{"formula": "CsKCrI4", "sg": "P42/mmc", "xc": "r2SCAN", "maximum local moment m_max [μ_B]": 3.71, "saturation magnetisation μ_0M_s [T]": 0.00, "lowest energy among non-FM spin configurations, referenced to FM [meV per magnetic atom]": -2}
{"formula": "MgNiCrO4", "sg": "#74", "xc": "r2SCAN", "maximum local moment m_max [μ_B]": 2.17, "saturation magnetisation μ_0M_s [T]": 0.66, "absolute spin polarisation at the Fermi level [%]": 100, "lowest energy among non-FM spin configurations, referenced to FM [meV per magnetic atom]": 11.7}
{"formula": "U2PN2", "sg": "#164", "observed": "ordered moment 1.7 μB (for U, 4.2 K)", "xc": "r2SCAN", "maximum local moment m_max [μ_B]": 1.26, "saturation magnetisation μ_0M_s [T]": 0.42, "absolute spin polarisation at the Fermi level [%]": 100, "lowest energy among non-FM spin configurations, referenced to FM [meV per magnetic atom]": 14}
{"formula": "NpNi4Hg", "sg": "#216", "xc": "r2SCAN", "maximum local moment m_max [μ_B]": 3.06, "saturation magnetisation μ_0M_s [T]": 0.00, "absolute spin polarisation at the Fermi level [%]": 0.0, "lowest energy among non-FM spin configurations, referenced to FM [meV per magnetic atom]": -8}
{"formula": "Rb2Pd3F12", "sg": "#81", "xc": "r2SCAN", "maximum local moment m_max [μ_B]": 1.30, "saturation magnetisation μ_0M_s [T]": 0.00, "absolute spin polarisation at the Fermi level [%]": 0.0, "lowest energy among non-FM spin configurations, referenced to FM [meV per magnetic atom]": -20}
{"formula": "Li2MnH5", "sg": "Cmcm", "xc": "PBE", "maximum local moment m_max [μ_B]": 1.57, "saturation magnetisation μ_0M_s [T]": 0.00, "absolute spin polarisation at the Fermi level [%]": 0.0, "lowest energy among non-FM spin configurations, referenced to FM [meV per magnetic atom]": -13}
{"formula": "FeHf4I4", "sg": "#72", "xc": "r2SCAN+rVV10", "maximum local moment m_max [μ_B]": 1.96, "saturation magnetisation μ_0M_s [T]": 0.00, "absolute spin polarisation at the Fermi level [%]": 0.0, "lowest energy among non-FM spin configurations, referenced to FM [meV per magnetic atom]": -37}
{"formula": "Ca2NiIrO6", "sg": "#14", "xc": "r2SCAN+U", "maximum local moment m_max [μ_B]": 1.63, "saturation magnetisation μ_0M_s [T]": 0.00, "lowest energy among non-FM spin configurations, referenced to FM [meV per magnetic atom]": -51}
{"formula": "Mn3Pd3P2", "sg": "#189", "xc": "r2SCAN", "maximum local moment m_max [μ_B]": 3.93, "saturation magnetisation μ_0M_s [T]": 1.22, "absolute spin polarisation at the Fermi level [%]": 14, "lowest energy among non-FM spin configurations, referenced to FM [meV per magnetic atom]": 28}
{"formula": "HfFeSb", "sg": "#62", "xc": "r2SCAN", "maximum local moment m_max [μ_B]": 2.05, "saturation magnetisation μ_0M_s [T]": 0.00, "absolute spin polarisation at the Fermi level [%]": 0.0, "lowest energy among non-FM spin configurations, referenced to FM [meV per magnetic atom]": -81}
{"formula": "chromium ferrite", "sg": "#74", "observed": "Fe2CrO4 (Fd-3m): saturation moment per atom 0.286 μB", "xc": "r2SCAN+U", "maximum local moment m_max [μ_B]": 3.99, "saturation magnetisation μ_0M_s [T]": 0.15, "lowest energy among non-FM spin configurations, referenced to FM [meV per magnetic atom]": -78}
{"formula": "MgFe6Ge4", "sg": "#166", "xc": "PBE", "maximum local moment m_max [μ_B]": 1.96, "saturation magnetisation μ_0M_s [T]": 0.00, "absolute spin polarisation at the Fermi level [%]": 0.0, "lowest energy among non-FM spin configurations, referenced to FM [meV per magnetic atom]": -34}
{"formula": "La5Cr3Tc3O18", "sg": "#1", "xc": "r2SCAN", "maximum local moment m_max [μ_B]": 2.31}
{"formula": "CaV2O5", "sg": "#63", "xc": "r2SCAN+rVV10", "maximum local moment m_max [μ_B]": 0.69, "saturation magnetisation μ_0M_s [T]": 0.00, "lowest energy among non-FM spin configurations, referenced to FM [meV per magnetic atom]": -9}
{"formula": "PuMnH8", "sg": "P4/nnc", "xc": "r2SCAN", "maximum local moment m_max [μ_B]": 4.49, "saturation magnetisation μ_0M_s [T]": 0.00, "lowest energy among non-FM spin configurations, referenced to FM [meV per magnetic atom]": -4}
{"formula": "TiFeAs", "sg": "#216", "xc": "r2SCAN", "maximum local moment m_max [μ_B]": 1.73, "saturation magnetisation μ_0M_s [T]": 0.25, "absolute spin polarisation at the Fermi level [%]": 91}
{"formula": "Cu3Mo2Cl9", "sg": "#8", "xc": "r2SCAN", "maximum local moment m_max [μ_B]": 2.04, "saturation magnetisation μ_0M_s [T]": 0.22}
{"formula": "CsY5CoI8", "sg": "#83", "xc": "r2SCAN+U+rVV10", "maximum local moment m_max [μ_B]": 1.53, "saturation magnetisation μ_0M_s [T]": 0.00, "lowest energy among non-FM spin configurations, referenced to FM [meV per magnetic atom]": -102}
{"formula": "Lu7Ni2Te2", "sg": "Imm2", "xc": "r2SCAN", "maximum local moment m_max [μ_B]": 0.03, "saturation magnetisation μ_0M_s [T]": 0.02, "absolute spin polarisation at the Fermi level [%]": 6, "lowest energy among non-FM spin configurations, referenced to FM [meV per magnetic atom]": 0.0}
{"formula": "Zr3NiC4", "sg": "#71", "xc": "r2SCAN", "maximum local moment m_max [μ_B]": 0.35, "saturation magnetisation μ_0M_s [T]": 0.05, "absolute spin polarisation at the Fermi level [%]": 31, "lowest energy among non-FM spin configurations, referenced to FM [meV per magnetic atom]": 1}
{"formula": "diiron trioxide", "sg": "#12", "observed": "Fe2O3 (cubic spinel, Fd-3m): saturation magnetisation 0.503 T (approximate, acicular particles); Fe2O3 (α, R-3c): ordered moment 4.9 μB (for Fe)", "xc": "r2SCAN", "maximum local moment m_max [μ_B]": 3.81, "saturation magnetisation μ_0M_s [T]": 0.00, "lowest energy among non-FM spin configurations, referenced to FM [meV per magnetic atom]": -170}
{"formula": "TlCu2O4", "sg": "#15", "xc": "r2SCAN", "maximum local moment m_max [μ_B]": 0.54, "saturation magnetisation μ_0M_s [T]": 0.00, "lowest energy among non-FM spin configurations, referenced to FM [meV per magnetic atom]": -15}
{"formula": "Ca2LaBr6", "sg": "P21/m", "xc": "r2SCAN+rVV10", "remark": "the magnetic order is undecided", "maximum local moment m_max [μ_B]": 0.38, "saturation magnetisation μ_0M_s [T]": 0.00, "lowest energy among non-FM spin configurations, referenced to FM [meV per magnetic atom]": -1}
{"formula": "CsMn2F6", "sg": "I-4m2", "xc": "r2SCAN+U", "maximum local moment m_max [μ_B]": 4.09, "saturation magnetisation μ_0M_s [T]": 0.00, "lowest energy among non-FM spin configurations, referenced to FM [meV per magnetic atom]": -5}
{"formula": "Ca2MnTcO6", "sg": "#11", "xc": "r2SCAN+U", "remark": "the magnetic order is undecided", "maximum local moment m_max [μ_B]": 3.03, "saturation magnetisation μ_0M_s [T]": 0.33, "absolute spin polarisation at the Fermi level [%]": 26, "lowest energy among non-FM spin configurations, referenced to FM [meV per magnetic atom]": -39.6}
{"formula": "CuPdF6", "sg": "C2", "xc": "r2SCAN", "maximum local moment m_max [μ_B]": 0.80, "saturation magnetisation μ_0M_s [T]": 0.13, "lowest energy among non-FM spin configurations, referenced to FM [meV per magnetic atom]": 7}
{"formula": "NaSr3IrO6", "sg": "R-3c", "xc": "r2SCAN", "remark": "the magnetic order is undecided", "maximum local moment m_max [μ_B]": 0.83, "saturation magnetisation μ_0M_s [T]": 0.15, "absolute spin polarisation at the Fermi level [%]": 100}
{"formula": "austenitic Ni2MnGa", "observed": "ordered moment 2.74 μB (L2_1, for Mn, extrapolated to 0 K, polarised neutron scattering), saturation magnetisation 0.603 T (Heusler, 290 K)", "xc": "r2SCAN", "maximum local moment m_max [μ_B]": 3.65, "saturation magnetisation μ_0M_s [T]": 1.15, "absolute spin polarisation at the Fermi level [%]": 57, "lowest energy among non-FM spin configurations, referenced to FM [meV per magnetic atom]": 39.6}
{"formula": "Sr2Ni3Sb2O12", "sg": "#149", "xc": "r2SCAN", "remark": "the magnetic order is undecided", "maximum local moment m_max [μ_B]": 1.63, "saturation magnetisation μ_0M_s [T]": 0.00, "lowest energy among non-FM spin configurations, referenced to FM [meV per magnetic atom]": -2}
{"formula": "Hg2CmF7", "sg": "Aem2", "xc": "r2SCAN", "maximum local moment m_max [μ_B]": 6.41, "saturation magnetisation μ_0M_s [T]": 0.00, "lowest energy among non-FM spin configurations, referenced to FM [meV per magnetic atom]": -3}
{"formula": "KCeSe4", "sg": "#125", "xc": "r2SCAN", "maximum local moment m_max [μ_B]": 0.96, "saturation magnetisation μ_0M_s [T]": 0.07, "lowest energy among non-FM spin configurations, referenced to FM [meV per magnetic atom]": 0.0}
{"formula": "Rb4Fe2S5", "sg": "P-1", "xc": "PBE", "maximum local moment m_max [μ_B]": 2.99, "saturation magnetisation μ_0M_s [T]": 0.00, "lowest energy among non-FM spin configurations, referenced to FM [meV per magnetic atom]": -421}